Calculated properties

Task: estimate the hybrid DFT (HSE06) result for a Hf-on-Zr substitution (Hf_Zr) in ZrCu2Ga in #194 (sublattice concentration 1/8).
Answer: electronic density of states near the Fermi level (within about 0.4 eV) 0.314 states/eV per atom

Q: What does DFT (LDA) give for Zr6NO in #155?
A: The electronic density of states near the Fermi level (within about 0.4 eV) is 0.754 states/eV per atom.

Q: What does SevenNet-0 (machine-learned potential) give for MnAu5Cu6 in #71?
A: The formation energy is -0.02 eV/atom.

Task: estimate the r2SCAN+rVV10 result for an As-on-Al substitution (As_Al) in nickel aluminate in #227 (with 25% arsenic).
Answer: electronic density of states near the Fermi level (within about 0.4 eV) 0.159 states/eV per atom, spin polarization near the Fermi level -93.37 %, total magnetic moment per cell 4 μB and largest atomic spin magnetic moment 1.643 μB

Task: estimate the r2SCAN+rVV10 result for a vanadium-on-Si substitution in Ag2ZnSiO4 in #7 (sublattice concentration 1/4).
Answer: theoretical largest E_g near the Fermi energy 0.992 eV and theoretical HOMO-LUMO gap 0.000 eV

Q: What does hybrid DFT (HSE06) give for ordered Sn0.25Ge0.75Se2 in #5?
A: The theoretical band gap is 2.54 eV.

Q: What does PET-MAD-S 1.6 (machine-learned potential) give for the (010) surface of Ba4GeBr4 in C2/m (9.5 Å film)?
A: The specific surface energy is 0.42 J/m².

Q: What does hybrid DFT (HSE06) give for a (0001) film of AuCu2Sn4 (about 9 Å thick (on the ordered crystal's own axes))?
A: The electronic density of states near the Fermi level (within about 0.2 eV) is 0.375 states/eV per atom.

Task: estimate the BEEF-vdW result for an Al-on-Sn substitution (Al_Sn) (site 5 of 5) in Zr4NbNi5Sn5 in #160 (sublattice concentration 1/15) (remark: doubtful: it includes the strain energy of another functional's geometry).
Answer: energy of substitution 0.09 eV

Q: What does HISS give for a nanosheet of YGaI4 in #12 (3L)?
A: The electron affinity χ is 3.66 eV.

Q: What does MACE-MPA-0 (machine-learned potential) give for TiIr2 in #227?
A: The ν (Hill average) is 0.332, the longitudinal wave velocity of the polycrystalline aggregate is 4.764 km s⁻¹, the polycrystalline shear wave velocity is 2.389 km s⁻¹ and the Debye temperature (elastic) is 316.7 K.

Task: estimate the EAM (force field) result for Al2Mo4W in #160.
Answer: average volume per atom 16.2 Å³ per atom

Q: What does vdW-DF3-opt1 give for Ca4O3F2 in #12?
A: The theoretical smallest direct gap is 4.050 eV.

Task: estimate the r2SCAN+D3(BJ) result for an InAl2N3(0 1 0) slab in #9 (film 14.6 angstroms in thickness).
Answer: electron affinity χ 3.50 eV

Q: What does optPBE-vdW give for a La2AuGe(1 1 0) slab in #225 (film 5.3 angstroms in thickness) (remark: doubtful)?
A: The electronic density of states near the Fermi level (within about 0.2 eV) is 1.188 states/eV per atom.

Q: What does DFT-PBEsol give for Hf3Ta2C5 in #12?
A: The electronic density of states near the Fermi level (within about 0.4 eV) is 0.261 states/eV per atom.

Task: estimate the DFT (r2SCAN) result for a Ge-on-Bi substitution (Ge_Bi) in Zr6RhBi2 in #189 (sublattice concentration 1/6).
Answer: electronic density of states near the Fermi level (within about 0.4 eV) 0.806 states/eV per atom

Q: What does mBEEF give for a SrPd2P4(1 0 0) slab in #139 (film 10.3 angstroms in thickness)?
A: The work function Φ is 4.59 eV.

Task: estimate the DFT (r2SCAN) result for a CaAlF6(0 0 1) slab in #225 (film 8.1 angstroms in thickness).
Answer: specific surface energy 0.34 J/m²

Q: What does DFT (r2SCAN) give for ordered Cs0.5Rb1.5Li2SiO4 in #1 (remark: doubtful)?
A: The m_h* (harmonic average over directions) is 4.019 m_e.

Q: What does vdW-DF2 give for K2VBr6 in #12?
A: The net spin moment is 0.11 μB/atom.

Q: What does MACE-MPA-0 (machine-learned potential) give for BaRu2O8 in #12?
A: The Voigt–Reuss–Hill shear modulus is 7.21 GPa, the Hill Young's modulus E_H is 19.72 GPa, the ν (Hill average) is 0.367, the longitudinal wave velocity of the polycrystalline aggregate is 2.986 km s⁻¹, the polycrystalline shear wave velocity is 1.367 km s⁻¹ and the Debye temperature (elastic) is 174.1 K.

Q: What does rVV10 give for a neutral O vacancy (V_O) in ReOCl4 in #79 (pure-element reservoirs, 30-atom supercell) (remark: doubtful)?
A: The defect formation enthalpy ΔH_f is 2.91 eV.

Q: What does hybrid DFT (HSE06) give for an InAl2As3(1 0 0) slab in #31 (film 12.3 angstroms in thickness)?
A: The ionization energy is 5.64 eV.